Simulation summary

r2SCAN+rVV10 predicts that KLa$_2$PTe$_2$ [P$\bar{3}$m1] has an E$_f$ of -1.73 eV/atom.